Calculated properties

V_O filled by one H in amorphous InGaZnO₄ (cooling rate = 3 K/ps), site-averaged
functional: HSE06 + transition-state theory with r2SCAN prefactors
remark: a learned potential made the glass; not checked against measurements; in r2SCAN it would probably ionise first at some sites
order of magnitude (log10) of the per-second rate of the lowest-barrier hop from H on metal to hydroxyl at 100 °C, charge +1: -3.5
order of magnitude (log10) of the per-second rate of the lowest-barrier hop from H on metal to hydroxyl at 250 °C, charge +1: 1.3
order of magnitude (log10) of the per-second rate of the lowest-barrier hop from H on metal to hydroxyl at 400 °C, charge +1: 4.1

hydrogen interstitial (H_i) in amorphous In-Ga oxide with In:Ga = 3:1, site-averaged
functional: HSE06 (relaxed in HSE06) + transition-state theory with r2SCAN prefactors
remark: a learned potential made the glass; not checked against measurements; in r2SCAN it would probably ionise first at some sites
log10 hopping rate [s⁻¹], easiest (lowest-Ea) H hop among metals, charge -1, 100 °C: 3.1
log10 hopping rate [s⁻¹], easiest (lowest-Ea) H hop among metals, charge -1, 250 °C: 5.9
log10 hopping rate [s⁻¹], easiest (lowest-Ea) H hop among metals, charge -1, 400 °C: 7.4

H_O (one H on an O site) in amorphous In-Ga-Zn oxide with In:Ga:Zn = 1:3:6, site-averaged
functional: HSE06 + transition-state theory with r2SCAN prefactors
remark: a learned potential made the glass; not checked against measurements
log10 hopping rate [s⁻¹], easiest (lowest-Ea) H hop among metals, charge +1, 100 °C: -7.0
log10 hopping rate [s⁻¹], easiest (lowest-Ea) H hop among metals, charge +1, 250 °C: -1.3
log10 hopping rate [s⁻¹], easiest (lowest-Ea) H hop among metals, charge +1, 400 °C: 1.9

O vacancy holding two H in amorphous Ga-Zn oxide (Ga:Zn = 1:5), site-averaged
functional: HSE06 (relaxed in HSE06) + transition-state theory with r2SCAN prefactors
remark: a learned potential made the glass; not checked against measurements
log10 of the lowest-barrier hop rate per second, two H on metals → H₂, charge 0, 100 °C: -10.7
log10 of the lowest-barrier hop rate per second, two H on metals → H₂, charge 0, 250 °C: -3.7
log10 of the lowest-barrier hop rate per second, two H on metals → H₂, charge 0, 400 °C: 0.2